Computed values

HSE06+SOC run on orthorhombic AgLaSrSe2S (Cmcm), electron transport finished: S (600 K, doping 1e+18 cm⁻³) = -549 μV/K, S (600 K, doping 1e+19 cm⁻³) = -352 μV/K, S (600 K, doping 1e+20 cm⁻³) = -170 μV/K, S (600 K, doping 1e+21 cm⁻³) = -54 μV/K
HSE06+SOC run on NaReO4 (I41/a), holes finished: S (600 K, doping 1e+18 cm⁻³) = 831 μV/K, S (600 K, doping 1e+19 cm⁻³) = 633 μV/K, S (600 K, doping 1e+20 cm⁻³) = 436 μV/K, S (600 K, doping 1e+21 cm⁻³) = 249 μV/K
r²SCAN+SOC run on tetragonal SnPtO4 (I4_1md), electron transport (remark: The undoped crystal's own electrons and holes change the coefficient by 10 μV/K or more up to 10¹⁸ per cm³ at 900 K, and the second set's often at heavier doping and lower temperature too. Those values hang on the gap, and on giving electrons and holes the same relaxation time. r2SCAN usually makes a gap too narrow. HSE06 gives these bands a gap of 2.63 eV) finished: S (600 K, doping 1e+18 cm⁻³) = -607 μV/K, S (600 K, doping 1e+19 cm⁻³) = -411 μV/K, S (600 K, doping 1e+20 cm⁻³) = -230 μV/K, S (600 K, doping 1e+21 cm⁻³) = -119 μV/K
r²SCAN+SOC run on tetragonal lanthanum fluorosulfide (LaSF) (P4/nmm), p-type transport finished: S (600 K, doping 1e+18 cm⁻³) = 695 μV/K, S (600 K, doping 1e+19 cm⁻³) = 498 μV/K, S (600 K, doping 1e+20 cm⁻³) = 305 μV/K, S (600 K, doping 1e+21 cm⁻³) = 145 μV/K